First-principles data

- CH3O on Mo(110) with 6.2 preadsorbed O atoms per nm², 1.12 nm² cell: RPBE//rev-vdW-DF2 (remark: the same calculation in rev-vdW-DF2 missed its lab check on clean surfaces) formation energy taking CH4(g), H2O(g) and H2(g) as reference states 0.49 eV, shift in adsorption energy vs. the clean surface (positive if weaker) 0.18 eV
- an O vacancy near the interface of nitrided SiO2 on Si(001), 0.1 Å into the amorphous SiO2 from interface 1, at a site bonded to 2 Si, Fermi level at the VBM of Si, against O2 molecules: HISS (remark: one site in one model; not checked against measurements) E_f (q = 0) 5.34 eV
- CH3N(CH3)CH2CHN(CH3)CH3/CoSi2(110) with mixed Co/Si termination: r²SCAN+rVV10//rev-vdW-DF2 (remark: the same calculation in rev-vdW-DF2 missed its lab check) formation energy taking CH4(g), NH3(g) and H2(g) as reference states 4.67 eV
- Si on C's site near the interface of SiO2 on 4H-SiC(1-100), 2.1 Å into the 4H-SiC from interface 2, at a site bonded to 4 Si, Fermi level at the VBM of 4H-SiC, against Si and graphite: HISS (remark: one site in one model; not checked against measurements) E_f (q = +1) 4.00 eV, E_f (q = 0) 4.54 eV
- H interstitial near the HfO2/GaAs(110) interface, 1.7 Å into the amorphous HfO2 from interface 2, the lower (110) face of GaAs against HfO2, bonded to 1 O at charge +1, bonded to 1 Ga + 1 Hf at charge -1, Fermi level at the VBM of GaAs, against H2 molecules: HISS (remark: one site in one model; not checked against measurements) E_f (q = +1) -0.80 eV
- CFC(O)O adsorbed on Ir(100): RPBE//rev-vdW-DF2 (remark: the same calculation in rev-vdW-DF2 missed its lab check) formation energy w.r.t. H2O(g) + CH4(g) + HF(g) + H2(g) 4.37 eV
- SiH3SiHSiH3 adsorbed on the (110) facet of Mo5Si3 with Si as the terminating layer: r²SCAN+rVV10//rev-vdW-DF2 (remark: the same calculation in rev-vdW-DF2 missed its lab check) energy of formation from SiH4(g) and H2(g) -1.67 eV
- H_i point defect near the interface of a-HfO2 on a-In2O3, 3.2 Å into the amorphous In2O3 from interface 1, bonded to 1 O at charge +1, bonded to 1 In at charge -1, Fermi level at the VBM of amorphous In2O3, against H2 molecules: r²SCAN (remark: one site in one model; not checked against measurements) E_f (q = +1) -2.47 eV
- Ga_Si near the SiO2/Al0.25Ga0.75N polar-face interfaces, 2.3 Å into the amorphous SiO2 from interface 1, the metal face, (0001), of Al0.25Ga0.75N against SiO2, at a site bonded to 4 O, Fermi level at the VBM of Al0.25Ga0.75N, against α-Ga and Si: HSE06 (remark: one site in one model; a hybrid's energy for a metal is a doubtful reference; not checked against measurements) E_f (q = -1) 5.82 eV
- Sn_Ga near the a-Al2O3/a-InGaZnO4 interface, 2.5 Å into the amorphous InGaZnO4 from interface 2, at a site bonded to 4 O, Fermi level at the VBM of amorphous InGaZnO4, against grey Sn and α-Ga: HISS (remark: one site in one model; not converged with the cell's size; a hybrid's energy for a metal is a doubtful reference; not checked against measurements) E_f (q = +1) -1.10 eV
- interstitial In near the interface of a-SiO2 on a-InGaZnO4 (interface model 2), 0.6 Å into the amorphous SiO2 from interface 1, bonded to 6 O at charge +3, bonded to 6 O at charge +1, Fermi level at the VBM of amorphous InGaZnO4, against tetragonal In: HISS (remark: one site in one model; includes a wider rearrangement of the stack; not converged with the cell's size; a hybrid's energy for a metal is a doubtful reference; not checked against measurements) E_f (q = +3) -8.69 eV
- SiHCl2 adsorbed at 2.9 PF3 nm⁻² precoverage on the Ni-terminated δ-Ni2Si(100) surface (axes b<a<c), 1.05 nm² cell: optB88-vdW//rev-vdW-DF2 (remark: the same calculation in rev-vdW-DF2 missed its lab check on clean surfaces; the layer rearranges into a higher form than its reference, and a lower one may exist) formation energy taking HCl(g), SiH4(g) and H2(g) as reference states -3.14 eV, shift in adsorption energy vs. the clean surface (positive if weaker) 0.10 eV
- interstitial O in amorphous In-Ga-Zn-O with an In:Ga:Zn atomic ratio of 4:1:1, at a site where it rests at charge 0 as a peroxide ion, with O bonded to Zn at 2.01 Å, In at 2.21 Å, In at 2.65 Å, and O bonded to In at 2.20 Å, In at 2.26 Å, Fermi level at the conduction band minimum, against ½O2: HSE06 (relaxed in HSE06) (remark: a learned potential made the glass; not checked against measurements, and a related check on crystals missed; one site in one model) E_f (q = -2) -0.70 eV
- CH3C(C)CH on Al/Cu-terminated θ-CuAl2(101): optB88-vdW//rev-vdW-DF2 (remark: the same calculation in rev-vdW-DF2 missed its lab check) energy of formation from CH4(g) and H2(g) 4.38 eV
- CH3CCH2N(CH3)CH3 adsorbed on the (10-11) facet of Ni2Al3 with Al as the terminating layer: RPBE//rev-vdW-DF2 (remark: the same calculation in rev-vdW-DF2 missed its lab check) formation energy taking CH4(g), NH3(g) and H2(g) as reference states 5.04 eV
- interstitial H near the interface of SiO2 on GaN(1-100), 2.9 Å into the amorphous SiO2 from interface 2, bonded to 1 O at charge +1, bonded to 2 Ga at charge -1, Fermi level at the VBM of GaN, against H2 molecules: r²SCAN (remark: one site in one model; its depth differs with its charge; not checked against measurements) E_f (q = +1) -2.01 eV, E_f (q = -1) 3.98 eV
- COOH adsorbed on Ru(0001) precovered with 9.8 O per nm², 1.02 nm² cell: rev-vdW-DF2 (remark: this method missed its lab check on clean surfaces) formation energy taking H2O(g), CH4(g) and H2(g) as reference states 1.42 eV, shift in adsorption energy vs. the clean surface (positive if weaker) 0.41 eV
- Pt(PF3)2 adsorbed on Si-terminated PtSi(011) (axes b < a < c) with 10.1 Si per nm² adsorbed beforehand, 1.58 nm² cell: RPBE//rev-vdW-DF2 (remark: the same calculation in rev-vdW-DF2 missed its lab check on clean surfaces) formation energy (reference phases: Pt(s), HF(g), PH3(g), H2(g)) -4.05 eV, shift in adsorption energy vs. the clean surface (positive if weaker) -0.25 eV
- Si on Hf's site near the interface of monoclinic HfO2(001) on amorphous SiO2, 0.4 Å into the monoclinic HfO2 from interface 2, at a site bonded to 7 O, Fermi level at the VBM of monoclinic HfO2, against Si and hcp Hf: HSE06 (remark: one site in one model; includes a wider rearrangement of the stack; not converged with the cell's size; a hybrid's energy for a metal is a doubtful reference; not checked against measurements) E_f (q = -2) 13.39 eV
- interstitial O near the interface of Al2O3 on GaN(0001), 5.1 Å into the amorphous Al2O3 from interface 2, the N face, (000-1), of GaN against Al2O3, bonded to 2 Al + 1 O at charge 0, bonded to 3 Al at charge -2, Fermi level at the VBM of GaN, against O2 molecules: HSE06 (remark: one site in one model; the defect moves or rebonds away from this site; its depth differs with its charge; not checked against measurements) E_f (q = -1) 2.11 eV
- SiH2I adsorbed on Co/Si-terminated CoSi(100) precovered with 13.7 Si per nm², 1.17 nm² cell: rev-vdW-DF2 (remark: this method missed its lab check on clean surfaces) formation energy taking SiH4(g), HI(g) and H2(g) as reference states -1.62 eV, shift in adsorption energy vs. the clean surface (positive if weaker) 1.11 eV
- CHCC(O)CHCHCC on Rh(100): r²SCAN+rVV10//rev-vdW-DF2 (remark: the same calculation in rev-vdW-DF2 missed its lab check) formation energy taking CH4(g), H2O(g) and H2(g) as reference states 8.13 eV
- SiCH3 on the Ni/Si-terminated NiSi(010) surface (b < a < c setting): r²SCAN+rVV10//rev-vdW-DF2 (remark: the same calculation in rev-vdW-DF2 missed its lab check) formation energy taking CH4(g), SiH4(g) and H2(g) as reference states -0.78 eV
- OC(O)CHCO adsorbed on Pt(111): r²SCAN+rVV10//rev-vdW-DF2 (remark: the same calculation in rev-vdW-DF2 missed its lab check) formation energy taking H2O(g), CH4(g) and H2(g) as reference states 5.44 eV